Formula; Space group; Case; lab value; Theory; Result
orthorhombic IrPTe; Pbca, #61; P-site Sn, 1/8 substitution; -; r2SCAN; "a 6.129 Å; unit-cell parameter b 6.136 Å; cell length c 12.41 Å; mean dopant–neighbour distance over the 4 closest atoms 2.625 Å; lattice volume change on a per-atom basis 2.652 %"
LaNbPO; P4/nmm; S substituting for O, 1 in 8; -; r2SCAN; "a 4.089 Å; cell length c 9.351 Å; mean dopant–neighbour distance over the 4 closest atoms 2.620 Å; lattice volume change on a per-atom basis 3.038 %"
monoclinic HfTi3O8; Cm, #8; Ti-site Sb (site 2 of 3), 1/9 substitution; -; r2SCAN; "a 10.61 Å; unit-cell parameter b 3.863 Å; cell length c 7.693 Å; mean dopant–neighbour distance over the 6 closest atoms 2.005 Å; lattice volume change on a per-atom basis 1.518 %"
tetragonal BaWO4; -; W-site Ge, 1/4 substitution; -; r2SCAN; "a 5.641 Å; cell length c 12.68 Å; lattice volume change on a per-atom basis -0.313 %"
monoclinic B2PAs; Cm, #8; P-site S, +1.2% biaxial strain in the (10-10) plane (cubic {211}), 1 in 9 substituted; -; PBEsol; "a 5.663 Å; unit-cell parameter b 3.327 Å; cell length c 5.752 Å; mean dopant–neighbour distance over the 4 closest atoms 2.029 Å; lattice volume change on a per-atom basis -0.211 %"
tetragonal BaTiPt; P4/nmm, #129; -; -; r2SCAN; "a 4.555 Å; cell length c 7.658 Å"
Ruddlesden-Popper Ba2ZrO4; -; Ba-site Sr, 1/10 substitution; -; r2SCAN; "a 4.188 Å; cell length c 13.41 Å; mean dopant–neighbour distance over the 9 closest atoms 2.828 Å; lattice volume change on a per-atom basis -0.875 %"
YbIr2; Fd-3m; -; a = 7.477 Å (MgCu2 type (C15)); r2SCAN; a 7.472 Å
tetragonal YPt2Zn; P4/mmm, #123; -; -; r2SCAN; "a 3.462 Å; cell length c 5.927 Å"
triclinic Ba2SnTe3; P-1, #2; Te-site I (5-fold site), 1/18 substitution; -; r2SCAN; "a 6.986 Å; unit-cell parameter b 8.419 Å; cell length c 9.716 Å; lattice volume change on a per-atom basis 0.042 %"
orthorhombic Ca2CdSbBi; Cmc2_1, #36; -; -; r2SCAN; "a 4.680 Å; unit-cell parameter b 17.76 Å; cell length c 7.341 Å"
orthorhombic RaAg2SnS4; I222, #23; -; -; r2SCAN; "a 6.830 Å; unit-cell parameter b 7.368 Å; cell length c 8.397 Å"
rhombohedral Pb8S3SeTe4; R-3m, #166; Pb-site Li (next to 2 S, 1 Se and 3 Te), 1/16 substitution; -; r2SCAN; "a 8.788 Å; cell length c 21.70 Å; mean dopant–neighbour distance over the 6 closest atoms 3.046 Å; lattice volume change on a per-atom basis -2.120 %"
antiperovskite Co3PdN; -; Pd-site Cu, 1/8 substitution; -; r2SCAN; "a 3.782 Å; mean dopant–neighbour distance over the 12 closest atoms 2.642 Å; lattice volume change on a per-atom basis -0.623 %"
trigonal Cd2OS; P3m1, #156; O-site N, 25% N doping; -; r2SCAN; "a 3.796 Å; cell length c 6.513 Å; mean dopant–neighbour distance over the 4 closest atoms 2.189 Å; lattice volume change on a per-atom basis -0.760 %"
NaZr2TiF11; C2/m; -; -; r2SCAN; "a 9.206 Å; unit-cell parameter b 6.783 Å; cell length c 7.842 Å"
trigonal NbW4CN4; P3m1, #156; N-site P (site 3 of 4), 25% P doping; -; r2SCAN; "a 2.944 Å; cell length c 14.94 Å; mean dopant–neighbour distance over the 6 closest atoms 2.471 Å; lattice volume change on a per-atom basis 7.955 %"
orthorhombic SnSiO4; Cmmm, #65; Si-site Bi, 1/4 substitution; -; r2SCAN; "a 6.510 Å; unit-cell parameter b 6.520 Å; cell length c 3.035 Å; mean dopant–neighbour distance over the 6 closest atoms 2.170 Å; lattice volume change on a per-atom basis 8.996 %"
Sr4Ga3Ge; Pmm2; La substituting for Sr (next to 5 Ga and 2 Ge), 1 in 16; -; r2SCAN; "a 4.353 Å; unit-cell parameter b 4.736 Å; cell length c 11.79 Å; mean dopant–neighbour distance over the 7 closest atoms 3.301 Å; lattice volume change on a per-atom basis -0.664 %"
trigonal InGa3Al2N6; P31m, #157; N-site O (next to 1 Al and 3 Ga), 1/18 substitution; -; r2SCAN; "a 5.592 Å; cell length c 5.210 Å; mean dopant–neighbour distance over the 4 closest atoms 2.025 Å; lattice volume change on a per-atom basis 1.115 %"
rhombohedral Cu2Cr3AsS8; R-3m, #166; -; -; PBEsol; "a 6.829 Å; cell length c 17.28 Å"
Mg3CdO4; Pmn21; -; -; r2SCAN; "a 6.705 Å; unit-cell parameter b 5.797 Å; cell length c 5.270 Å"
cubic RuNi7; Fm-3m, #225; Ru-site Co, 1/4 substitution; -; r2SCAN; "a 7.054 Å; mean dopant–neighbour distance over the 12 closest atoms 2.466 Å; lattice volume change on a per-atom basis -1.271 %"
hexagonal SrPd6Sb4; P-6m2, #187; Sr-site Y, 1/6 substitution; -; PBEsol; "a 7.620 Å; cell length c 4.224 Å; mean dopant–neighbour distance over the 12 closest atoms 3.299 Å; lattice volume change on a per-atom basis -0.319 %"